Computed values

optB88-vdW//rev-vdW-DF2 run on O₂(ads) → 2 O(ads) on acac-covered Ir(111) (3.1 ligands nm⁻²), 1.61 nm² cell, acac: acetylacetonate (remark: the same calculation in rev-vdW-DF2 missed its lab check on clean surfaces' barriers; the layer has a lower arrangement that the search missed; counts from the reactant's rearranged layer; the search may have missed a lower arrangement of the layer; the clean surface's cell may differ in width) finished: energy of the transition state less that on the clean surface, both relative to the gas = 0.05 eV
r2SCAN+rVV10//rev-vdW-DF2 run on reaction SiH₂I₂* → SiH₂I* + I* on Si-terminated NbSi₂(10-12) precovered with 7.8 CH₃ per nm², 1.53 nm² cell (remark: the same calculation in rev-vdW-DF2 missed its lab check on clean surfaces' barriers; the saddle has no imaginary mode on a rigid slab; the surface itself rearranges; the layer rearranges into a higher form than its reference, and a lower one may exist; may include a further rebuilding of the surface; an earlier saddle may be higher; it binds differently on the clean surface) finished: energy of the transition state less that on the clean surface, both relative to the gas = 2.10 eV
r2SCAN+rVV10//rev-vdW-DF2 run on the reaction Rh(acac)(cod)* → Rh(cod)* + acac* on Rh(211) precovered with 4.5 Si per nm², 1.78 nm² cell, acac: acetylacetonate, cod: 1,5-cyclooctadiene (remark: the same calculation in rev-vdW-DF2 missed its lab check on clean surfaces' barriers; the clean surface was searched harder than the layer; only an estimate, as no saddle converged; the slab's lower magnetic state isn't used; it binds differently on the clean surface) finished: energy of the transition state less that on the clean surface, both relative to the gas = 0.28 eV
optB88-vdW//rev-vdW-DF2 run on bond-breaking step CH₃OH* → CH₃O* + hydrogen adatom on ruthenium (0001) with a preadsorbed C₂H₅ density of 5.9 nm⁻², 1.02 nm² cell (remark: the same calculation in rev-vdW-DF2 missed its lab check on clean surfaces' barriers; it binds differently on the clean surface) finished: energy of the transition state less that on the clean surface, both relative to the gas = 0.48 eV
optB88-vdW//rev-vdW-DF2 run on adsorbed MoCl₄ reacting with adsorbed H to give adsorbed MoCl₃ plus adsorbed HCl on the Si-terminated (110) surface of Mo₃Si precovered with 14.8 H per nm², 1.35 nm² cell (remark: the same calculation in rev-vdW-DF2 missed its lab check on clean surfaces' barriers; the layer rearranges into a higher form than its reference, and a lower one may exist; the clean surface's value is doubtful; the barrier may be too low, as DFT didn't follow the whole path; only an estimate, as no saddle converged) finished: energy of the transition state less that on the clean surface, both relative to the gas = 1.84 eV
optB88-vdW//rev-vdW-DF2 run on Al(C₂H₅)₃* → Al(C₂H₅)₂* + C₂H₅* over RhAl(110) terminated by Al and Rh, F precoverage 9.9 nm⁻², 1.01 nm² cell (remark: the same calculation in rev-vdW-DF2 missed its lab check on clean surfaces' barriers; the layer has a lower arrangement that the search missed; the surface itself rearranges; counts from the reactant's rearranged layer; the top may be too high, as its layer is in a higher form than the reactant's; the search may have missed a lower arrangement of the layer; may include a further rebuilding of the surface; it binds differently on the clean surface) finished: energy of the transition state less that on the clean surface, both relative to the gas = -0.93 eV
optB88-vdW//rev-vdW-DF2 run on the reaction Ni(Me-amd)2* → Ni(Me-amd)* + Me-amd* on Al/Ni-terminated NiAl(110) precovered with 7.3 CH3 per nm², 1.64 nm² cell, Me-amd: N,N'-dimethylacetamidinate (remark: the same calculation in rev-vdW-DF2 missed its lab check on clean surfaces' barriers; it binds differently on the clean surface) finished: energy of the transition state less that on the clean surface, both relative to the gas = 2.22 eV
optB88-vdW//rev-vdW-DF2 run on the reaction SiCl4* → SiCl3* + Cl* on Si-terminated PtSi(011) (axes b < a < c) precovered with 3.8 PF3 per nm², 1.58 nm² cell (remark: the same calculation in rev-vdW-DF2 missed its lab check on clean surfaces' barriers; the layer has a lower arrangement that the search missed; the barrier may be too high, as the path starts above the reactants' lowest state; the surface itself rearranges; the layer rearranges into a higher form than its reference, and a lower one may exist; it binds differently on the clean surface) finished: energy of the transition state less that on the clean surface, both relative to the gas = 0.47 eV
optB88-vdW//rev-vdW-DF2 run on reaction AlH3(N(CH3)3)* → AlH2(N(CH3)3)* + H* on Al-terminated Al3Ta(110) precovered with 7.2 Br per nm², 1.4 nm² cell (remark: the same calculation in rev-vdW-DF2 missed its lab check on clean surfaces' barriers; the layer has a lower arrangement that the search missed; the surface itself rearranges; may include a further rebuilding of the surface; it binds differently on the clean surface; the clean surface's value is doubtful) finished: energy of the transition state less that on the clean surface, both relative to the gas = 1.15 eV
rev-vdW-DF2 run on reaction Ti(CH3)2Cp2* → Ti(CH3)2(Cp)* + (Cp)* on Si-terminated C54-TiSi2(111) precovered with 8.8 Si per nm², 1.82 nm² cell (remark: this method missed its lab check on clean surfaces' barriers; the search may have missed a lower arrangement of the layer; it binds differently on the clean surface) finished: energy of the transition state less that on the clean surface, both relative to the gas = 0.14 eV
rev-vdW-DF2 run on reaction SiH3N(CH3)2* → N(CH3)2* + SiH3* on Si-terminated CoSi2(111) precovered with 3.4 acac per nm², 1.49 nm² cell, acac: acetylacetonate (remark: this method missed its lab check on clean surfaces' barriers; the layer has a lower arrangement that the search missed; the surface itself rearranges; counts from the reactant's rearranged layer; the top may be too high, as its layer is in a higher form than the reactant's; it binds differently on the clean surface; the clean surface's cell may differ in width; the clean surface's value is doubtful) finished: energy of the transition state less that on the clean surface, both relative to the gas = 1.58 eV
RPBE//rev-vdW-DF2 run on dissociation of adsorbed CoH(PF₃)₄ into adsorbed CoH(PF₃)₃ and PF₃ on the Co/Si-terminated CoSi(100) surface bearing 5.1 CH₃ per nm², 1.56 nm² cell (remark: only an estimate, as no saddle converged; the clean surface's value is doubtful) finished: energy of the transition state less that on the clean surface, both relative to the gas = 1.89 eV
rev-vdW-DF2 run on reaction TiF₄* → TiF₃* + F* on Al-terminated Al₃Ti(110) precovered with 15.0 F per nm², 1.4 nm² cell (remark: this method missed its lab check on clean surfaces' barriers; the layer has a lower arrangement that the search missed; the surface itself rearranges; the layer rearranges into a higher form than its reference, and a lower one may exist; may include a further rebuilding of the surface; a lower path, on which other bonds change too, may exist; only an estimate, as no saddle converged; it binds differently on the clean surface) finished: energy of the transition state less that on the clean surface, both relative to the gas = 3.56 eV
rev-vdW-DF2 run on the reaction SiH3CH3* → CH3* + SiH3* on Si-terminated MnP-type RhSi(011) (axes b < a < c) precovered with 10.1 F per nm², 1.58 nm² cell (remark: this method missed its lab check on clean surfaces' barriers; the layer has a lower arrangement that the search missed; the saddle has no imaginary mode on a rigid slab; the surface itself rearranges; counts from the reactant's rearranged layer; the top may be too high, as its layer is in a higher form than the reactant's; may include a further rebuilding of the surface; it binds differently on the clean surface) finished: energy of the transition state less that on the clean surface, both relative to the gas = -0.36 eV
RPBE//rev-vdW-DF2 run on reaction Ru(dmbd)(CO)3* → Ru(CH3C(CH2)C(CH2)CH2)(CO)3* + H* on Al-terminated RuAl(100) precovered with 1.9 CH3CH(CH2)CH3 per nm², 1.61 nm² cell, dmbd: 2,3-dimethylbutadiene (remark: DFT didn't follow the whole path; it binds differently on the clean surface) finished: energy of the transition state less that on the clean surface, both relative to the gas = 1.09 eV
r2SCAN+rVV10//rev-vdW-DF2 run on the reaction Al(CH3)2Cl* → Al(CH3)Cl* + CH3* on Al-terminated γ-TiAl(110) precovered with 4.4 N(CH3)2 per nm², 1.37 nm² cell (remark: the same calculation in rev-vdW-DF2 missed its lab check on clean surfaces' barriers; the slab's lower magnetic state isn't used; it binds differently on the clean surface) finished: energy of the transition state less that on the clean surface, both relative to the gas = 1.62 eV
r2SCAN+rVV10//rev-vdW-DF2 run on surface reaction CH₃CH₂OH(ad) → CH₃CHOH(ad) + H(ad) on ethylbenzene-modified Mo(110) (1.7 molecules nm⁻²), 1.75 nm² cell, PhEt: ethylbenzene (remark: the same calculation in rev-vdW-DF2 missed its lab check on clean surfaces' barriers; the search may have missed a lower arrangement of the layer; the clean surface's cell may differ in width) finished: energy of the transition state less that on the clean surface, both relative to the gas = 0.21 eV
rev-vdW-DF2 run on reaction Ni(CH2CHCH2)(Cp)* → Ni(cyclo[CCHCHCHCH])(CH2CHCH2)* + H* on Ni-terminated δ-Ni2Si(100) (axes b < a < c) precovered with 5.7 CH3 per nm², 1.05 nm² cell (remark: this method missed its lab check on clean surfaces' barriers; the layer rearranges into a higher form than its reference, and a lower one may exist; the barrier may be too low, as DFT didn't follow the whole path; it binds differently on the clean surface) finished: energy of the transition state less that on the clean surface, both relative to the gas = 1.76 eV
optB88-vdW//rev-vdW-DF2 run on reaction CH3* → CH2* + H* on Si-terminated tetragonal MoSi2(112) precovered with 6.5 CH3 per nm², 1.24 nm² cell (remark: the same calculation in rev-vdW-DF2 missed its lab check on clean surfaces' barriers; the layer has a lower arrangement that the search missed; the surface itself rearranges; the layer rearranges into a higher form than its reference, and a lower one may exist; may include a further rebuilding of the surface) finished: energy of the transition state less that on the clean surface, both relative to the gas = 0.35 eV
rev-vdW-DF2 run on AlCl₃* → AlCl₂* + Cl* on Ir-precovered Al/Ir-terminated IrAl(110) (15.6 Ir/nm²), 1.02 nm² cell (remark: this method missed its lab check on clean surfaces' barriers; the clean surface's value is doubtful) finished: energy of the transition state less that on the clean surface, both relative to the gas = -0.20 eV
rev-vdW-DF2 run on bond scission in C₂H₅* yielding C₂H₄* + H* on Si-terminated NiSi₂(111) after adsorption of an additional 15.6 Si atoms nm⁻², 1.15 nm² cell (remark: this method missed its lab check on clean surfaces' barriers; the barrier may be too high, as the path starts above the reactants' lowest state; the surface itself rearranges) finished: energy of the transition state less that on the clean surface, both relative to the gas = 0.32 eV
r2SCAN+rVV10//rev-vdW-DF2 run on reaction AlCl3* → AlCl2* + Cl* on Al-terminated θ-CuAl2(001) precovered with 1.1 iPr-amd per nm², 1.83 nm² cell, iPr-amd: N,N'-diisopropylacetamidinate (remark: the same calculation in rev-vdW-DF2 missed its lab check on clean surfaces' barriers; the clean surface's cell may differ in width) finished: energy of the transition state less that on the clean surface, both relative to the gas = -0.20 eV